Calculated properties

gaseous Mn(iPr-amd)2, name: bis(N,N'-diisopropylacetamidinato)manganese | G0W0@ωB97X-D3(BJ)//ωB97X-D3(BJ) (remark: not checked against measurements) | BE of occupied level 13 (levels counted from the highest, degeneracies grouped): 10.8 eV | BE of occupied level 14 (levels counted from the highest, degeneracies grouped): 10.9 eV | BE of occupied level 15 (levels counted from the highest, degeneracies grouped): 11.5 eV | BE of occupied level 16 (levels counted from the highest, degeneracies grouped): 11.8 eV | BE of occupied level 17 (levels counted from the highest, degeneracies grouped): 12.0 eV | BE of occupied level 18 (levels counted from the highest, degeneracies grouped): 12.2 eV